DFT results

[HISS] V_O near the interface of orthorhombic HfO2 with its (100) face on amorphous Al2O3, 1.0 Å into the amorphous Al2O3 from interface 2, at a site bonded to 2 Al + 1 Hf (remark: one site in one model; shallow levels aren't counted; a lower structure may be missing): stable charge q for EF at the VBM of orthorhombic HfO2 = 2 e, preferred charge state with EF at the bottom of the conduction band of orthorhombic HfO2 = 0.00 e